First-principles data

NaFe4Sb12 (space group Im-3, #204) was studied in r²SCAN, where its N_3d(E_F) of Fe in states/(eV·Fe atom) equals 0.72, its N_5s(E_F) of Sb in states/(eV·Sb atom) equals 0.026 and its N_5p(E_F) of Sb in states/(eV·Sb atom) equals 0.20.
Y4CSe3 (space group I4/mmm, #139) was studied in r²SCAN, where its N_4d(E_F) of Y in states/(eV·Y atom) equals 0.59, its N_2p(E_F) of C in states/(eV·C atom) equals 0.096 and its N_4p(E_F) of Se in states/(eV·Se atom) equals 0.051.
Within r²SCAN, La2GaGe (space group Amm2) is found to have a N_5d(E_F) of La in states/(eV·La atom) of 0.63, a N_4f(E_F) of La in states/(eV·La atom) of 0.052, a N_4s(E_F) of Ga in states/(eV·Ga atom) of 0.011, a N_4p(E_F) of Ga in states/(eV·Ga atom) of 0.24, a N_4s(E_F) of Ge in states/(eV·Ge atom) of 0.006 and a N_4p(E_F) of Ge in states/(eV·Ge atom) of 0.094.
Y2Fe2Si2B (space group C2/m, #12) was studied in r²SCAN, where its N_4d(E_F) of Y in states/(eV·Y atom) equals 0.40, its N_3d(E_F) of Fe in states/(eV·Fe atom) equals 0.53, its N_3p(E_F) of Si in states/(eV·Si atom) equals 0.083 and its N_2p(E_F) of B in states/(eV·B atom) equals 0.12.
Within r²SCAN, AlB2-type ZrB2 (space group P6/mmm) is found to have a N_4d(E_F) of Zr in states/(eV·Zr atom) of 0.20 and a N_2p(E_F) of B in states/(eV·B atom) of 0.034.
Within r²SCAN+rVV10, La3AsNS (space group P2_1/m, #11) is found to have a N_5d(E_F) of La in states/(eV·La atom) of 0.49, a N_4f(E_F) of La in states/(eV·La atom) of 0.063, a N_4s(E_F) of As in states/(eV·As atom) of 0.003, a N_4p(E_F) of As in states/(eV·As atom) of 0.078, a N_2p(E_F) of N in states/(eV·N atom) of 0.094 and a N_3p(E_F) of S in states/(eV·S atom) of 0.054.
CsCl-type ScPt was studied in r²SCAN, where its N_3d(E_F) of Sc in states/(eV·Sc atom) equals 0.49 and its N_5d(E_F) of Pt in states/(eV·Pt atom) equals 0.24.
Within r²SCAN, Pd3Cu2B (space group Cmmm) is found to have a N_4d(E_F) of Pd in states/(eV·Pd atom) of 0.21, a N_3d(E_F) of Cu in states/(eV·Cu atom) of 0.13 and a N_2p(E_F) of B in states/(eV·B atom) of 0.34.
BaMnN2 (space group Cmce, #64) was studied in r²SCAN, where its N_5d(E_F) of Ba in states/(eV·Ba atom) equals 0.11, its N_3d(E_F) of Mn in states/(eV·Mn atom) equals 0.60 and its N_2p(E_F) of N in states/(eV·N atom) equals 0.23.
Hg2V3Br8 (space group C2/m, #12) was studied in r²SCAN+U+rVV10, where its N_5d(E_F) of Hg in states/(eV·Hg atom) equals 0.004, its N_3d(E_F) of V in states/(eV·V atom) equals 0.84 and its N_4p(E_F) of Br in states/(eV·Br atom) equals 0.084.
Sc5TaCo6 (space group Immm, #71) was studied in r²SCAN, where its N_3d(E_F) of Sc in states/(eV·Sc atom) equals 0.22, its N_5d(E_F) of Ta in states/(eV·Ta atom) equals 0.46 and its N_3d(E_F) of Co in states/(eV·Co atom) equals 0.15.
Within r²SCAN+rVV10, La4GaBiN (space group Cmcm) is found to have a N_2p(E_F) of N in states/(eV·N atom) of 0.086.
Within r²SCAN, Li4Pr3Ge4 (space group Immm, #71) is found to have a N_5d(E_F) of Pr in states/(eV·Pr atom) of 0.38, a N_4s(E_F) of Ge in states/(eV·Ge atom) of 0.008 and a N_4p(E_F) of Ge in states/(eV·Ge atom) of 0.33.
CaPd4Si3 (space group P4/mmm) was studied in r²SCAN, where its N_3d(E_F) of Ca in states/(eV·Ca atom) equals 0.43, its N_4d(E_F) of Pd in states/(eV·Pd atom) equals 0.38 and its N_3p(E_F) of Si in states/(eV·Si atom) equals 0.56.
Within r²SCAN, V3Fe5B2 (space group P4/mbm) is found to have a N_3d(E_F) of V in states/(eV·V atom) of 0.46, a N_3d(E_F) of Fe in states/(eV·Fe atom) of 0.41 and a N_2p(E_F) of B in states/(eV·B atom) of 0.066.
Rb3Mo10O30 (space group C2/m, #12) was studied in r²SCAN+U, where its N_4d(E_F) of Mo in states/(eV·Mo atom) equals 0.036 and its N_2p(E_F) of O in states/(eV·O atom) equals 0.007.
NiPt4Cu4 (space group I4/mmm, #139) was studied in r²SCAN, where its N_3d(E_F) of Ni in states/(eV·Ni atom) equals 1.29, its N_5d(E_F) of Pt in states/(eV·Pt atom) equals 0.83 and its N_3d(E_F) of Cu in states/(eV·Cu atom) equals 0.20.
NiGe2P3 (space group Imm2, #44) was studied in r²SCAN, where its N_3d(E_F) of Ni in states/(eV·Ni atom) equals 0.61, its N_4s(E_F) of Ge in states/(eV·Ge atom) equals 0.012, its N_4p(E_F) of Ge in states/(eV·Ge atom) equals 0.071 and its N_3p(E_F) of P in states/(eV·P atom) equals 0.18.
Rh6Ga5Ge (space group Cmmm, #65) was studied in r²SCAN, where its N_4d(E_F) of Rh in states/(eV·Rh atom) equals 0.44, its N_4s(E_F) of Ga in states/(eV·Ga atom) equals 0.085, its N_4p(E_F) of Ga in states/(eV·Ga atom) equals 0.14, its N_4s(E_F) of Ge in states/(eV·Ge atom) equals 0.15 and its N_4p(E_F) of Ge in states/(eV·Ge atom) equals 0.16.
NiRu2Pt8 (space group C2/m, #12) was studied in r²SCAN, where its N_3d(E_F) of Ni in states/(eV·Ni atom) equals 0.94, its N_4d(E_F) of Ru in states/(eV·Ru atom) equals 1.66 and its N_5d(E_F) of Pt in states/(eV·Pt atom) equals 0.96.
Y4RuPt (space group C2/c, #15) was studied in r²SCAN, where its N_4d(E_F) of Y in states/(eV·Y atom) equals 1.05, its N_4d(E_F) of Ru in states/(eV·Ru atom) equals 0.30 and its N_5d(E_F) of Pt in states/(eV·Pt atom) equals 0.16.
Sr4Ge5Si2 (space group P2/m, #10) was studied in r²SCAN, where its N_4d(E_F) of Sr in states/(eV·Sr atom) equals 0.46, its N_4s(E_F) of Ge in states/(eV·Ge atom) equals 0.053, its N_4p(E_F) of Ge in states/(eV·Ge atom) equals 0.34 and its N_3p(E_F) of Si in states/(eV·Si atom) equals 0.31.
Within r²SCAN, Cr3RhB3 (space group Cmcm, #63) is found to have a N_3d(E_F) of Cr in states/(eV·Cr atom) of 0.46, a N_4d(E_F) of Rh in states/(eV·Rh atom) of 0.44 and a N_2p(E_F) of B in states/(eV·B atom) of 0.10.
Ca2Zn4InGa3 (space group P-4m2, #115) was studied in r²SCAN, where its N_3d(E_F) of Ca in states/(eV·Ca atom) equals 0.34, its N_3d(E_F) of Zn in states/(eV·Zn atom) equals 0.013, its N_5s(E_F) of In in states/(eV·In atom) equals 0.059, its N_5p(E_F) of In in states/(eV·In atom) equals 0.35, its N_4s(E_F) of Ga in states/(eV·Ga atom) equals 0.039 and its N_4p(E_F) of Ga in states/(eV·Ga atom) equals 0.52.
ScZr2Mn9 (space group C2, #5) was studied in r²SCAN, where its N_3d(E_F) of Sc in states/(eV·Sc atom) equals 0.45, its N_4d(E_F) of Zr in states/(eV·Zr atom) equals 0.95 and its N_3d(E_F) of Mn in states/(eV·Mn atom) equals 0.44.
MoRu2Zn (space group Fm-3m) was studied in r²SCAN, where its N_4d(E_F) of Mo in states/(eV·Mo atom) equals 0.30, its N_4d(E_F) of Ru in states/(eV·Ru atom) equals 0.16 and its N_3d(E_F) of Zn in states/(eV·Zn atom) equals 0.010.
Within r²SCAN, YbFeB4 (space group Pbam) is found to have a N_5d(E_F) of Yb in states/(eV·Yb atom) of 0.098, a N_4f(E_F) of Yb in states/(eV·Yb atom) of 1.11, a N_3d(E_F) of Fe in states/(eV·Fe atom) of 0.48 and a N_2p(E_F) of B in states/(eV·B atom) of 0.069.
Within r²SCAN, CaAu2 (space group P6_3/mmc, #194) is found to have a N_3d(E_F) of Ca in states/(eV·Ca atom) of 0.25 and a N_5d(E_F) of Au in states/(eV·Au atom) of 0.048.
Within r²SCAN, Y3Mg3CuAg2 (space group P-62m, #189) is found to have a N_4d(E_F) of Y in states/(eV·Y atom) of 1.39, a N_3d(E_F) of Cu in states/(eV·Cu atom) of 0.081 and a N_4d(E_F) of Ag in states/(eV·Ag atom) of 0.057.
HfRu6Ga5 (space group Cmmm, #65) was studied in r²SCAN, where its N_5d(E_F) of Hf in states/(eV·Hf atom) equals 0.20, its N_4d(E_F) of Ru in states/(eV·Ru atom) equals 1.32, its N_4s(E_F) of Ga in states/(eV·Ga atom) equals 0.021 and its N_4p(E_F) of Ga in states/(eV·Ga atom) equals 0.15.
Within r²SCAN, TmMn12 (space group I-4m2) is found to have a N_5d(E_F) of Tm in states/(eV·Tm atom) of 0.45 and a N_3d(E_F) of Mn in states/(eV·Mn atom) of 0.26.
CaInSb (space group I4/mmm, #139) was studied in r²SCAN+rVV10, where its N_3d(E_F) of Ca in states/(eV·Ca atom) equals 0.25, its N_5s(E_F) of In in states/(eV·In atom) equals 0.46, its N_5p(E_F) of In in states/(eV·In atom) equals 0.15, its N_5s(E_F) of Sb in states/(eV·Sb atom) equals 0.032 and its N_5p(E_F) of Sb in states/(eV·Sb atom) equals 0.90.